YTi$_2$In$_4$ in #139 / DFT (r2SCAN) / electrons per atom (filled shells, Y 4d) 2.1 / band centre from the Fermi level (filled shells, Y 4d) -1.97 eV / electrons per atom (filled shells, Ti 3d) 2.9 / band centre from the Fermi level (filled shells, Ti 3d) -1.27 eV / electrons per atom (filled shells, In 5s) 1.1 / band centre from the Fermi level (filled shells, In 5s) -6.12 eV
armstrongite (CaZrSi$_6$O$_{15}$·2H$_2$O) / DFT (r2SCAN) / distance to the next valence band 0.00 eV
SnH$_3$SBr$_3$ in #26 / r2SCAN+rVV10 shifted to the HSE06 gap / calculated onset above band gap 0.06 eV / onset of direct absorption at 10 per μm 2.34 eV / direct absorption at 589 nm 7.2 per μm / efficiency of an ideal solar cell 0.5 μm thick by direct absorption 30.6 %
Zr3InN in R-3c / DFT (r2SCAN) / interband ε2 (0.5 eV) 68 / interband ε2 (0.75 eV) 41 / interband ε2 (1 eV) 34 / interband ε2 (1.25 eV) 26 / interband ε2 (1.5 eV) 20 / interband ε2 (2 eV) 16
BaMgZn in P-62m / DFT (r2SCAN) / resistivity times mean free path along worst axis 28.3 ×10⁻¹⁶ Ω m²
C$_{11}$H$_{12}$N$_2$O$_4$S in #2 / r2SCAN+rVV10 / electrons per atom (filled shells, C 2p) 2.8 / band centre from the valence band top (filled shells, C 2p) -5.15 eV / electrons per atom (filled shells, H 1s) 0.7 / band centre from the valence band top (filled shells, H 1s) -5.47 eV / electrons per atom (filled shells, O 2p) 4.6 / band centre from the valence band top (filled shells, O 2p) -4.06 eV
Ba$_2$ZnO$_2$F$_2$ in #139 / DFT (r2SCAN) / formation energy -3.0 eV per atom
YFe$_2$Br$_8$ in #8 / r2SCAN+U+rVV10 / Neel temperature 24 K / mean field temperature 35 K / Curie Weiss temperature -23 K / magnon bandwidth 5.2 meV / fastest magnon speed 2.3 km/s / slowest magnon speed 1.3 km/s